Simulation summary

* bare θ-TaN(0001), ending in Ta, O atom (bonded to 3 Ta of the surface) of reacted acetic acid (split into C2H3O (on Ta), O (on Ta) and H (on Ta)), coverage 1.12 per nm²: PBEsol ΔSCF on r2SCAN+rVV10 geometries (remark: not checked against measurements; the surface is metastable, as it has a lower form; other products may be lower) ΔBE(O 1s) vs. O bonded to C in AcOH(g) (adsorbate-free surface work function Φ added) -2.33 eV
* amorphous oxide of Ga and Zn in the atomic ratio 5:1, O atom (of a hydroxyl; neighbours Ga at 1.82 Å (which has 4 O), Ga at 1.85 Å (4 O); H at 1.089 Å; 1.09 Å from the defect) at an O vacancy with two H 2.7 and 4.2 Å away (charge +2; as one H on metal and a hydroxyl; the missing O was bonded to 3 Ga; the metals nearest to the vacant site are Ga at 2.0 Å, Ga at 2.1 Å, Ga at 2.4 Å, Ga at 2.8 Å and Ga at 3.4 Å): LAK ΔSCF on r2SCAN geometries (remark: a learned potential made the glass; without the cell's charged background, about 0.2 eV higher per unit of positive charge) ΔBE(O 1s) relative to the O mean in the defect-free film 0.98 eV
* TiN(001)/a-HfO2/TiN(001) stack, O atom (bonded to 3 Hf at 1.97 to 2.28 Å; 2.5 Å from the defect's centre; 4.2 Å into the amorphous HfO2 from the electrode's outer plane) at an O vacancy (2.2 Å into the amorphous HfO2 from the electrode's outer plane) in a stack: r2SCAN ΔSCF (remark: atoms' shifts narrowly missed their lab check; one small model of the interface; the stack has a lower, rebuilt form; includes a wider rearrangement of the stack; atoms move off their sites) E_B(O 1s, with defect) − E_B(O 1s, same atom without defect) -0.02 eV
* bare Pt(111), O atom (in CO; bonded to C; one of 2 alike) of the adsorbed product of the step Co(C5H5)(CO)* → Co(C5H5)* + CO* (earlier: CoCp(CO)2 dissociates at its bond to CO), coverage 0.94 per nm²: r2SCAN ΔSCF on r2SCAN+rVV10 geometries (remark: not checked against measurements; the program warned about the relaxation's electronic state; the product may have lower forms) ΔE_B(O 1s) + Φ(adsorbate-free surface), relative to gaseous (C5H5)Co(CO)2, O bonded to C -2.85 eV, initial-state part of the O 1s shift (relative to O bonded to C in gaseous CoCp(CO)2, after adding the adsorbate-free surface's work function) 0.21 eV, final-state (screening) part of the O 1s shift (relative to O bonded to C in gaseous CoCp(CO)2, after adding the adsorbate-free surface's work function) -3.06 eV
* amorphous In-Ga-Zn-O (In:Ga:Zn = 3:1:1), O atom (neighbours Ga at 1.97 Å (which has 5 O), In at 2.13 Å (6 O), In at 2.13 Å (6 O), In at 2.60 Å (5 O); 2.71 Å from the defect) at an O vacancy holding two H (charge 0; as two H on metals; the missing O was bonded to 4 In; nearest metals In at 2.1 Å, In at 2.2 Å, In at 2.4 Å, In at 2.6 Å and In at 3.8 Å): LAK ΔSCF on r2SCAN geometries (remark: not checked against measurements; a learned potential made the glass; the structure isn't a minimum in HSE06) ΔBE(O 1s) relative to the O mean in the defect-free film -0.43 eV
* amorphous HfO2/monolayer MoS2 stack, O atom (bonded to 1 H at 0.97 Å and 2 Hf at 2.10 to 2.17 Å; bonded to the added H; 1.1 Å into the amorphous HfO2 from the interface) at Cl on S's site with added H (charge +1; spin moment 1 μB; 0.6 Å into the monolayer MoS2 from the interface) in a stack: r2SCAN ΔSCF on HSE06+D3(BJ) geometries (remark: atoms' shifts narrowly missed their lab check; one small model of the interface; the mean of any spin-split line) E_B(O 1s, with defect) − E_B(O 1s, same atom without defect) 2.62 eV
* amorphous In-Zn oxide (In:Zn = 5:1), O atom (of a hydroxyl; neighbours Zn at 2.06 Å (which has 4 O), In at 2.21 Å (5 O), In at 2.46 Å (6 O); H at 0.972 Å; 0.97 Å from the defect) at an O vacancy holding two H (charge +2; as one H on metal and a hydroxyl; the missing O was bonded to 3 In; nearest metals In at 2.0 Å, In at 2.1 Å, In at 2.3 Å, Zn at 3.4 Å and In at 3.6 Å): HSE06 ΔSCF on r2SCAN geometries (remark: a learned potential made the glass; without the cell's charged background, about 0.2 eV higher per unit of positive charge) ΔBE(O 1s) relative to the O mean in the defect-free film 1.83 eV
* o-Hf0.5Zr0.5O2(100)/a-SiO2 heterostructure, O atom (bonded to 1 Si at 1.64 Å, 1 Zr at 2.18 Å and 1 Hf at 2.35 Å; 3.9 Å from the defect's centre; 0.3 Å into the orthorhombic Hf0.5Zr0.5O2 from the interface) at an O vacancy with added 2 H (charge -2; 0.1 Å into the amorphous SiO2 from the interface) in a stack: r2SCAN ΔSCF on HSE06 geometries (remark: atoms' shifts narrowly missed their lab check; one small model of the interface; the alloy is an ordered stand-in) O 1s core-level shift vs. the average line in pristine orthorhombic Hf0.5Zr0.5O2 0.00 eV
* amorphous Al2O3 on amorphous SiO2, O atom (bonded to 3 Al at 1.74 to 1.84 Å; 2.1 Å from the defect's centre; 1.8 Å into the amorphous Al2O3 from the interface) at an O vacancy (charge 0; 0.5 Å into the amorphous Al2O3 from the interface) in a stack: HSE06 ΔSCF (remark: atoms' shifts narrowly missed their lab check; one small model of the interface) O 1s BE shift (reference: mean peak position inside the amorphous Al2O3, defect absent) 0.15 eV
* zircon-type hafnium silicate, hafnium-site vanadium, charge +1, atom: O with 1 Si at 1.66 Å, 1 V at 1.96 Å and 1 Hf at 2.37 Å, 2.0 Å from the defect: r2SCAN ΔSCF (remark: such values missed their lab check) binding-energy shift of the O 1s photoemission peak from its position in the defect-free material 0.28 eV, initial-state term of ΔE_B(O 1s) (defective minus perfect crystal) 1.02 eV, final-state relaxation contribution to the O 1s BE shift from the perfect-lattice value -0.74 eV
* bare Ta(110), O atom (bonded to C, and to 3 Ta of the surface; one of 4 alike) of intact adsorbed Mo(CO)6, coverage 0.81 per nm²: PBEsol ΔSCF on r2SCAN+rVV10 geometries (remark: not checked against measurements) O 1s XPS chemical shift (work function of the adsorbate-free surface added) from O bound to C in gas-phase molybdenum hexacarbonyl -2.52 eV
* alpha-alumina, aluminum-site calcium adjacent to aluminum-site yttrium, charge -1, atom: O with 2 Al at 1.79 to 1.90 Å, 1 Y at 2.04 Å and 1 Ca at 2.23 Å, 2.0 Å from the defect: r2SCAN ΔSCF (remark: such values missed their lab check) binding-energy shift of the O 1s photoemission peak from its position in the defect-free material -1.46 eV, initial-state term of ΔE_B(O 1s) (defective minus perfect crystal) -1.30 eV, final-state relaxation contribution to the O 1s BE shift from the perfect-lattice value -0.16 eV